DFT results

At the GFN1-xTB (tight binding) level, 2H-carborundum (space group P63mc) (starting from the wurtzite structure) shows an energy relative to the R3m structure of -546.7 meV/atom.